Simulation summary

trigonal Cd2CaAs2 in P-3m1 by DFT-PBE → calculated min. direct gap 0.206 eV